Computed values

[MACE-MPA-0 (machine-learned potential)] Al5CoLa [P4/mmm], pressure: 4.5 GPa: lowest zone-center optical phonon frequency (negative if imaginary) = 127.7 1/cm
[r2SCAN] Cs2MnCl5Br [I4mm]: lowest zone-center optical phonon frequency (negative if imaginary) = 49.73 1/cm
[LDA] CoTeI [Pmmn], +0.8% uniaxial strain along [100]: lowest zone-center optical phonon frequency (negative if imaginary) = 55.93 1/cm
[PBEsol] SnBaF6 [Fm-3m], (001) biaxial strain, ε = +0.8%: lowest zone-center optical phonon frequency (negative if imaginary) = 29.01 1/cm, orientationally averaged electronic relative permittivity ε_r,∞ = 1.880, n_avg (long-wavelength limit, mean over directions) = 1.371, birefringence (n_e − n_o) = 0.002